Calculated properties

Crystal  Space group  System  Functional  Remark  Result
Mg2NiO3  C2/m  -  r²SCAN+U  -  shear modulus G 126 GPa; tensile modulus 307 GPa
Cu2CdSiS4  Pmn21  -  r²SCAN  -  clamped-ion permittivity ε∞ computed with the r2SCAN functional 6.75
Ag3Au2Sn  R32  -  r²SCAN  -  heat of formation -0.03 eV/atom
Ca35WN12Te18  P1  (010)-oriented surface  r²SCAN+rVV10  may be polar  surface energy σ 0.86 J/m²